Computed values

At the rVV10 level, the neutral O vacancy (V(O)) (site 4 of 4) in Sn3CdO4 (space group P21/m) (32-atom cell, μi = μi(pure element)) shows a formation enthalpy of 3.85 eV.
At the PET-MAD-S 1.6 (machine-learned potential) level, SrPdP (space group P63/mmc) (remark: without LO-TO splitting) shows a maximum zone-center phonon frequency (no LO-TO splitting) of 283 cm⁻¹.
According to HSE, a (010) slab of Zn3MgSeTe3 (space group Cm) (thickness t = 6.4 Å) has a theoretical Eg of 3.01 eV.
At the PET-OMat-S (machine-learned potential) level, Pd3Au4Mn2 (space group C2/m) (remark: not the ground state) shows an E_f of -0.21 eV atom⁻¹.
According to HSE, a (11-20) slab of Y2MgGeO6 (space group R-3) (thickness t = 10.8 Å) has an EA of 2.22 eV.
According to optPBE-vdW, Mo2C (space group P-31m) has a DOS within ~0.2 eV of EF of 0.667 states/eV per atom.
According to SG4, a (010) slab of RuTi3Zr2N6 (space group C2/m) (thickness t = 13.8 Å) has a theoretical Eg of 0.00 eV.
According to HSE, AuAgRh2Ba4N2 (space group I4/mmm) has a bulk elastic modulus of 61 GPa.
At the MS-PBEl level, a (001) slab of AlHf8 (space group I4/mmm) (thickness t = 6.4 Å) shows a DOS within ~0.2 eV of EF of 1.067 states/eV per atom.
According to HSE, a (001) slab of TlCO2H (space group Pnna) (thickness t = 11.7 Å) has a distance between the top and bottom atomic planes of the slab of 10.68 Å and a shortest interatomic distance of 1.107 Å.
At the LDA level, a (010) slab of Pb3S2Se (space group C2/c) (thickness t = 19.0 Å) (remark: doubtful: it includes the strain energy of another functional's geometry) shows a surface formation energy of 0.63 J/m^2.
At the r2SCAN+rVV10 level, Pt2NiCo8 (space group Cm) shows a total magnetic moment per atom of 1.50 μB/atom.
According to HSE, Cu-site Pb (Pb(Cu)) (site 1 of 2) in AlInCu2O4 (space group Pmma) (sublattice concentration 1/8) (remark: doubtful: a missing or small moment may come from starting with too little spin, or none) has a theoretical widest band gap in the vicinity of the Fermi level of 1.102 eV and a theoretical E_gap (HOMO-LUMO) of 0.000 eV.
At the r²SCAN level, the (110) surface of FeCo4Al5 (space group P4/mmm) (6.0 Å film) shows a DOS within ~0.2 eV of EF of 0.458 states/eV per atom, a spin polarisation in the vicinity of the Fermi level of -10.84 % and a maximum local spin moment of 2.607 Bohr magnetons.
According to GGA-PBEsol, a (110) slab of GaRu4Sc5 (space group P4/mmm) (thickness t = 9.1 Å) has a WF of 4.06 eV.
According to HISS+SOC, BNbO4 (space group F-43m) has a theoretical Eg of 7.01 eV.
According to BEEF-vdW, Cd substituting for Al in AlVO4 (space group F-43m) (1 in 8) (remark: doubtful: it includes the strain energy of another functional's geometry) has an energy of substitution of 6.79 eV.
At the TASK level, GaAg2BO4 (space group I-4) shows an electron effective mass of 0.34 m₀.
According to r²SCAN, a neutral O vacancy (3-fold site) in NaAgN2O4 (space group Fdd2) (32-atom cell) (remark: doubtful: two programs disagree under PBEsol) has a maximum local spin moment of 0.773 Bohr magnetons.
At the sX-LDA level, a thin (100)-oriented layer of Zn2Cd3S5 (around 8 Å thick, {110} surface in the parent cubic setting, substitutional Te on the outermost S sites) shows a theoretical Eg of 1.64 eV.
At the r²SCAN level, Pt5Ni3Si4 (space group I-42m) shows a ρ of 12.25 g/cc, an average nearest-neighbor distance ⟨dNN⟩ of 2.383 Å, a unit-cell parameter a of 5.498 Å, a lattice constant c of 11.33 Å, an average nearest-neighbor distance around Pt (CN = 10) of 2.632 Å and an average nearest-neighbor distance around Ni (CN = 10) of 2.622 Å.
At the GGA-PBEsol level, Na2Cd2PBi (space group Cm) shows a theoretical Eg of 0.00 eV.
At the HSE level, a (11-20) slab of Pd6Ba2GeAs (space group R-3m) (thickness t = 6.7 Å) shows a WF of 3.74 eV.
According to GGA-PBEsol, CoRhAs2S2 (space group P21) (remark: doubtful) has a mh* (harmonic average over directions) of 0.495 m₀.